First-principles data

Compound; Case; Method; Remark; net spin magnetic moment in charge state 0 [μB]
O vacancy with added 2 H near the interface of SiO2 on the polar faces of 4H-SiC; 0.7 Å into the amorphous SiO2 from interface 2, the C face, (000-1), of 4H-SiC against SiO2; HSE06; one site in one model; 0.00